Simulation summary

With DFT (PBEsol), we obtain for YSc4BN6 (P3m1) a density ρ of 3.756 g/cc, an average nearest-neighbor distance ⟨dNN⟩ of 1.979 angstrom, a lattice parameter a of 3.601 angstrom, a lattice constant c of 14.31 angstrom and an average Sc-site bond length (4 nearest neighbors) of 2.095 angstrom.
With DFT-LDA, we obtain for InMo₃Se₃ (P6₃/m, No. 176) (under uniaxial strain of +1.5% in the [11-20] direction) an average volume per atom of 20.8 A^3/atom.
With DFT (PBE), we obtain for Cu2PbGeSe4 (I-4) (-3% biaxial strain in the (001) plane) an average volume per atom of 25.6 A^3/atom.
Calculations on InAg (P3m1, No. 156) with SCAN yield a calculated band gap Eg of 0.00 eV.
Calculations on In2GeSiO7 (Cm) with HSE06 hybrid DFT yield a calculated band gap Eg of 4.29 eV.
Calculations on ordered W₀.₅Mo₀.₅S₁.₇₅Te₀.₂₅ (P3m1, No. 156) (+1.5% (0001) biaxial strain) with GFN1-xTB (tight binding) yield an average volume per atom of 17.8 A^3/atom.
Calculations on SnHfSr₂O₆ (P4/m, No. 83) (-1% (001) biaxial strain) with DFT (PBEsol) yield a perpendicular strain ε⊥ along the (001) normal of 0.597 %.
With r2SCAN+D3(BJ), we obtain for CdK₂F₂Br₂ (P4/mmm, No. 123) a harmonic average of the effective mass of holes over crystal directions of 0.959 m_0.